Calculated properties

| Crystal | Symmetry | Method | Remark | Result |
|---|---|---|---|---|
| NbS₂Br₂ | P-1, No. 2 | r2SCAN+rVV10 | - | mean atomic volume 24.5 Å³/atom |
| NaInCr₄Te₈ | F-43m, No. 216 | r2SCAN | - | density ρ 5.54 g/cm3; cohesion energy 3.07 eV/atom |
| YCo₄Cu | P-6m2, No. 187 | r2SCAN | - | density ρ 7.81 g/cm3; E_hull (compound itself excluded from the hull) 73 meV per atom; cohesion energy 4.53 eV/atom; Fermi-level density of states 0.81 per eV per atom |
| Mn3SiN4 | P-43m | r2SCAN | the magnetic order is undecided | largest atomic magnetic moment 3.43 μB; spontaneous magnetization 0.41 T; absolute value of the spin polarization at E_F 100 % |